DFT results

triclinic RuSi₄P₄ [No. 1], Al_Si defect (site 2 of 4), 1/16 substitution by MS-PBEl (remark: doubtful: it includes the strain energy of another functional's geometry) → energy of substitution 0.76 eV
orthorhombic BaCaZnS₃ [No. 63], Ga_Zn defect, 1/6 substitution by DFT-PBEsol → energy of substitution 1.07 eV
monoclinic Ge₆Si₅C [No. 6], Al_Si defect (site 2 of 5), 1/10 substitution by DFT-PBEsol → energy of substitution 0.77 eV
rhombohedral ordered Rb₀.₈K₀.₂H [No. 166], Ca_Rb defect (site 2 of 2), 1/12 substitution by SevenNet-0 (machine-learned potential) → energy of substitution -1.05 eV
tetragonal YPtAg₂ [No. 139], In_Ag defect, 1/18 substitution by WC (remark: doubtful: it includes the strain energy of another functional's geometry) → energy of substitution 0.16 eV
tetragonal In₂PBi [No. 122], As_Bi defect, 1/8 substitution by DFT-PBEsol → energy of substitution -0.39 eV
NpCu2Ge2 [I4/mmm], Ni substituting for Cu, 1 in 10 by SevenNet-0 (machine-learned potential) → energy of substitution -0.86 eV
monoclinic K₂Cu₂GeS₄ [No. 13], Si_Ge defect, 1/4 substitution by DFT-PBEsol → energy of substitution -1.00 eV
monoclinic Be₂Zn₄SeTe₅ [No. 8], Al_Zn defect (site 4 of 4), 1/12 substitution by MACE-MPA-0 (machine-learned potential) → energy of substitution 0.03 eV
hexagonal LaAl₃Ge₂ [No. 194], Si_Al defect (7-fold site), 1/18 substitution by rev-vdW-DF2 (remark: doubtful: it includes the strain energy of another functional's geometry) → energy of substitution 0.53 eV
monoclinic ScTl₂BiS₄ [No. 10], Se_S defect (6-fold site), 1/16 substitution by DFT-PBEsol → energy of substitution 0.21 eV
tetragonal Au₂In₂SnSb [No. 115], Bi_Sb defect, 1/4 substitution by OFR2 (remark: doubtful: it includes the strain energy of another functional's geometry) → energy of substitution 0.00 eV
orthorhombic Al₃NP₂ [No. 44], Ge_N defect, 1/9 substitution by OFR2 (remark: doubtful: it includes the strain energy of another functional's geometry) → energy of substitution 4.02 eV
hexagonal Mg₆YAg₄ [No. 187], Li_Mg defect (4-fold site), 1/18 substitution by DFT-r2SCAN → energy of substitution 0.05 eV
hexagonal CaZn [No. 194], Mg_Zn defect (site 2 of 2), 1/16 substitution by DFT-HSE06 → energy of substitution 0.67 eV
cubic CaMgAl₄ [No. 216], Y_Ca defect, 1/8 substitution by AM05 (remark: doubtful: it includes the strain energy of another functional's geometry) → energy of substitution -0.70 eV
CsCl-type VRu, Lu_V defect, 1/16 substitution by DFT-r2SCAN → energy of substitution 0.02 eV
triclinic Fe₃Al₂Si₃ [No. 2], Hg_Al defect (15-fold site), 1/8 substitution by optB86b-vdW (remark: doubtful: it includes the strain energy of another functional's geometry) → energy of substitution 2.31 eV
trigonal Sc₂Ir₃Ga [No. 164], Zn_Ga defect, 1/6 substitution by r²SCAN+SOC (remark: doubtful: it includes the strain energy of another functional's geometry) → energy of substitution 0.50 eV
Au3Cu [Pm-3m], Ta substituting for Cu, 1 in 8 by r²SCAN+SOC (remark: doubtful: it includes the strain energy of another functional's geometry) → energy of substitution 0.79 eV
In3AlN3As [P3m1], Sn substituting for As, 1 in 4 by optB86b-vdW (remark: doubtful: it includes the strain energy of another functional's geometry) → energy of substitution 1.74 eV
MAX-phase Mo₂GaC, Br_C defect, 1/8 substitution by DFT-PBEsol → energy of substitution 4.38 eV
tetragonal CdZnSi₂As₄ [No. 82], Au_Zn defect, 1/8 substitution by DFT-r2SCAN → energy of substitution 1.36 eV
monoclinic Pb₇Se₅Te₂ [No. 12], Bi_Pb defect (site 1 of 4), 1/21 substitution by BEEF-vdW (remark: doubtful: it includes the strain energy of another functional's geometry) → energy of substitution 1.07 eV
cubic V₆AlSn [No. 200], Zn_Al defect, 1/4 substitution by DFT-PBEsol → energy of substitution 0.87 eV
tetragonal Y₂RhPd [No. 123], Li_Pd defect, 1/8 substitution by DFT-HSE06 → energy of substitution 1.97 eV
PtS [P42/m], Ir substituting for Pt (site 1 of 3), 1 in 16 by vdW-DF2 (remark: doubtful: it includes the strain energy of another functional's geometry) → energy of substitution 1.17 eV
orthorhombic Ba₃SiO [No. 74], H_O defect, 1/6 substitution by r²SCAN+D3(BJ) → energy of substitution 5.33 eV
trigonal Ba₃Ru₂NiO₉ [No. 164], Fe_Ru defect, 1/4 substitution by DFT-PBEsol (remark: not the ground state) → energy of substitution -0.51 eV
HgZnS2 [Pna21], Cl substituting for S (site 1 of 2), 1 in 16 by MACE-MPA-0 (machine-learned potential) → energy of substitution -0.50 eV
cubic ordered W₀.₇₅Mo₀.₂₅ [No. 225], Ta_W defect (next to 8 W), 1/24 substitution by BEEF-vdW (remark: doubtful: it includes the strain energy of another functional's geometry) → energy of substitution -0.38 eV
Ga7Te10 [R32], Mo substituting for Te (site 2 of 5), 1 in 20 by DFT-PBEsol → energy of substitution 4.36 eV